1. InGaZnO4 (amorphous, low density, 5.24 g/cm³), O atom (neighbours Ga at 1.87 Å (which has 4 O), Zn at 2.04 Å (4 O), In at 2.25 Å (6 O), In at 2.25 Å (5 O); 3.89 Å from the defect) at an O vacancy holding one H (charge -1; as H on metal; the missing O was bonded to 2 In and 2 Zn; nearest metals Zn at 2.1 Å, In at 2.2 Å, In at 2.3 Å, Zn at 2.3 Å and Ga at 3.4 Å): HSE06 ΔSCF on r2SCAN geometries (remark: not checked against measurements; a learned potential made the glass; it may ionize in a larger cell; metals trap two of the electrons, and in HSE06 such forms are almost never as stable as charge +1; without the cell's charged background, about 0.2 eV higher per unit of positive charge) ΔBE(O 1s) relative to the O mean in the defect-free film -0.14 eV